First-principles data

Compound  Space group  Case  Theory  Remark  Result
amorphous Hf41Si11N48 with one added Au atom  -  seeded in the largest open-volume sites and relaxed, site-averaged  r2SCAN  a learned potential made the glass  Bader partial charge of gold at the transition state of the lowest-activation-energy hop -1.37 e; Bader volume of Au at the saddle point of the lowest-barrier hop 27.4 Å3; local magnetic moment of Au at the transition state of the lowest-barrier jump 0 Bohr magnetons; closest-atom distance from Au at the transition state of the lowest-barrier diffusion hop 2.46 Å
V2N  P-31m  Au migration by the interstitial mechanism  r2SCAN  -  q_Bader(Au) at the transition state -0.83 e; μ(Au) at the transition state 0 Bohr magnetons; relaxation volume ΔV_rel at the transition state 18.9 Å3; shortest Au-V interatomic distance at the saddle point 2.27 Å; shortest Au-N interatomic distance at the saddle point 2.56 Å